{"formula": "PdSrP", "sg": "P6_3/mmc", "case": "(10-10) slab, a half-occupied layer of Sr termination above PdP", "xc": "DFT-r2SCAN", "E_surf [J/m2]": 1.26}
{"formula": "Mg2NiIr5B2", "sg": "P4/mbm", "case": "(110) surface, ending in half a plane of Ni over MgIr2", "xc": "DFT-r2SCAN", "E_surf [J/m2]": 2.16}
{"formula": "hexagonal LaBr3", "case": "(11-20) slab, Br termination above Br", "xc": "r²SCAN+rVV10", "E_surf [J/m2]": 0.26}
{"formula": "GdZnSn2", "sg": "P4/nmm", "case": "(112) surface, ending in Sn over Gd2Zn2Sn2", "xc": "DFT-r2SCAN", "E_surf [J/m2]": 0.81}
{"formula": "SmRuSi", "sg": "P4/nmm", "case": "(001) surface, ending in Sm over Si", "xc": "DFT-r2SCAN", "E_surf [J/m2]": 0.63}
{"formula": "ZrY2S5", "sg": "Pnma", "case": "(001) slab, S termination above 3 S", "xc": "DFT-r2SCAN", "E_surf [J/m2]": 0.55}
{"formula": "Ni2YbGe2", "sg": "I4/mmm", "case": "(001) slab, a half-occupied layer of Yb termination above Ge", "xc": "DFT-r2SCAN", "E_surf [J/m2]": 1.42}
{"formula": "RbNiBr3", "sg": "P63/mmc", "case": "(11-20) surface, ending in half a plane of RbNiBr over Br", "xc": "r²SCAN+U+rVV10", "E_surf [J/m2]": 0.43}
{"formula": "C10H8ClMnN3O2", "sg": "P-1", "case": "(100) slab, 2 H termination above H", "xc": "r²SCAN+rVV10", "E_surf [J/m2]": 0.12}
{"formula": "Pt2CeB", "sg": "P6_222", "case": "(0001) slab, a half-occupied layer of B termination above CePt2", "xc": "DFT-r2SCAN", "E_surf [J/m2]": 1.45}
{"formula": "NH4NaSO4·2H2O", "sg": "P2_12_12_1", "case": "(001) slab, Na termination above O", "xc": "r²SCAN+rVV10", "E_surf [J/m2]": 0.42}
{"formula": "Ir3NiTi4", "sg": "I4/mmm", "case": "(001) slab, a half-occupied layer of Ir termination above 2 Ti, NiIr, 2 Ti, 2 Ir and 2 Ti", "xc": "DFT-r2SCAN", "E_surf [J/m2]": 2.34}
{"formula": "CrMgO4", "sg": "Cmcm", "case": "(112) slab, O termination above O", "xc": "DFT-r2SCAN", "E_surf [J/m2]": 0.58}
{"formula": "NiIn2S4", "sg": "Imma", "case": "(110) surface, ending in half a plane of In over S", "xc": "DFT-r2SCAN", "E_surf [J/m2]": 0.61}
{"formula": "Ta2Y5O12", "sg": "C2/m", "case": "(100) slab, Y termination above Y and 2 O", "xc": "DFT-r2SCAN", "E_surf [J/m2]": 1.63}
{"formula": "MoHf3C4", "sg": "R-3m", "case": "(01-12) slab, a half-occupied layer of C termination above a half-occupied layer of Hf, a half-occupied layer of C and HfMo", "xc": "DFT-r2SCAN", "E_surf [J/m2]": 2.66}
{"formula": "PtSn4-type Sn4Ir", "case": "(110) slab, Sn termination above Sn and Ir", "xc": "DFT-r2SCAN", "E_surf [J/m2]": 0.78}
{"formula": "MgLaSi2", "sg": "I4_1/amd", "case": "(116) slab, Si termination above Si and La", "xc": "DFT-r2SCAN", "E_surf [J/m2]": 0.96}
{"formula": "Ti3Ca2O8", "sg": "C2/m", "case": "(110) slab, O termination above O and CaTi", "xc": "DFT-r2SCAN", "E_surf [J/m2]": 0.97}
{"formula": "IrAgF6", "sg": "R-3", "case": "(10-14) slab, F termination above F", "xc": "DFT-r2SCAN", "E_surf [J/m2]": 0.25}
{"formula": "Y3SnC", "sg": "Pm-3m", "case": "(111) surface, ending in half a plane of C over Y3Sn", "xc": "DFT-r2SCAN", "E_surf [J/m2]": 1.56}
{"formula": "Sn2IF3", "sg": "Cmcm", "case": "(172) surface, ending in Sn2IF3 over Sn2IF3", "xc": "DFT-r2SCAN", "E_surf [J/m2]": 0.16}
{"formula": "InEu2", "sg": "Pnma", "case": "(100) slab, Eu termination above Eu", "xc": "DFT-r2SCAN", "E_surf [J/m2]": 0.70}
{"formula": "Ga5CoSm", "sg": "P4/mmm", "case": "(100) slab, a half-occupied layer of Ga termination above SmCoGa2", "xc": "DFT-r2SCAN", "E_surf [J/m2]": 1.27}
{"formula": "TaInBiO6", "sg": "P4_2nm", "case": "(100) slab, O termination above 2 O", "xc": "DFT-r2SCAN", "E_surf [J/m2]": 0.91}
{"formula": "TlBF4", "sg": "Pnma", "case": "(100) surface, ending in F (out of BF3) over BF2 (out of BF3), TlF, TlF, BF3, BF3 and TlF", "xc": "DFT-r2SCAN", "E_surf [J/m2]": 0.20}
{"formula": "Al4Ga2PdY", "sg": "P4/mmm", "case": "(102) slab, Al termination above Ga", "xc": "DFT-r2SCAN", "E_surf [J/m2]": 1.08}
{"formula": "Tl3SbS4", "sg": "P-1", "case": "(001) slab, Tl termination above S", "xc": "r²SCAN+rVV10", "E_surf [J/m2]": 0.29}
{"formula": "krauskopfite (BaSi2O4(OH)2·2H2O)", "case": "(100) slab, H (out of OH) termination above a half-occupied layer of O2H2, H, O (out of OH) and O", "xc": "DFT-r2SCAN", "E_surf [J/m2]": 0.36}
{"formula": "NaCaBe2B2O6F", "sg": "Cc", "case": "(010) slab, Be2O (out of Be2B2O2) termination above F, O, O, B2O (out of Be2B2O2) and O", "xc": "DFT-r2SCAN", "E_surf [J/m2]": 1.10}
{"formula": "SnBi2Te4", "sg": "R-3m", "case": "(0001) slab, Te termination above Bi", "xc": "r²SCAN+rVV10", "E_surf [J/m2]": 0.16}
{"formula": "SrLaI4", "sg": "C2/c", "case": "(11-1) surface, ending in I over I", "xc": "r²SCAN+rVV10", "E_surf [J/m2]": 0.35}